DFT results

At the r²SCAN with the RPA's correction level, a neutral vacant iron site in AlFe4Si3 in Im-3m shows a V_Fe formation energy (RPA-corrected) of 1.30 eV.